According to DFT (r2SCAN), the complex formed by two interstitial oxygen atoms in Cu [Fm3̄m] (108-atom host supercell) (remark: not checked against measurements; only an order of magnitude, with no vibrational entropy) has a log10 of the equilibrium association constant K = [XY]/([X][Y]) in dilute solution at 100 °C (pair and free-solute concentrations per host atom) of 5.4 and a log10 of the equilibrium association constant K = [XY]/([X][Y]) in dilute solution at 400 °C (pair and free-solute concentrations per host atom) of 3.4. According to DD-r2SCAN, Zn_Ge in rutile GeO₂ [P4₂/mnm] (most favourable atomic arrangement for each defect charge) (remark: not checked against measurements) has an algebraically smallest eigenvalue of Pij, the elastic dipole tensor, in the -2 charge state with EF at the valence-band edge (positive if the crystal expands) of 8.4 eV, an elastic dipole tensor, middle principal component, q = -2, EF at VBM, positive if the defect expands the lattice of 14.7 eV and a maximum principal elastic dipole, charge -2, EF − E_VBM = 0 (positive for expansion) of 17.4 eV.